Computed values

CuTe2Se2 (C2/c) | mBEEF | density of states within about 0.2 eV of the Fermi level: 0.381 states/eV per atom
BaPtAl2(11-20) surface (R3m), 4.4 Å film | PBEsol | density of states within about 0.2 eV of the Fermi level: 0.865 states/eV per atom